First-principles data

Crystal, Space group, Method, Result
RbNdO2, R-3m, r²SCAN, electron density-of-states effective mass 1.4 m_e; effective density of states for electrons at T = 300 K 4e+19 per cm³; energy of the next conduction band above the lowest one 2.22 eV; hole mass 2.7 m_e; hole DOS effective mass 9.9 m_e; valence band effective density of states N_v at 300 K 7.8e+20 per cm³
Co2InBr8, C2/m, r2SCAN+U+rVV10, electron density-of-states effective mass 5.8 m_e; effective density of states for electrons at T = 300 K 3.5e+20 per cm³; energy separation to the next conduction band of the same spin 2.24 eV; hole mass 1.7 m_e; hole DOS effective mass 3.5 m_e; valence band effective density of states N_v at 300 K 1.6e+20 per cm³